First-principles data

Ca substituting for Al at the (10-14) twin boundary in corundum Al2O3, substituting for Al 2.9 Å from the boundary plane, charge -1, one solute atom per 0.67 nm² by r²SCAN (remark: not checked against measurements; no finite-size charge correction; the two grains differ in potential) -> E_seg relative to a substitutional site in bulk Al2O3 (negative if bound) -1.15 eV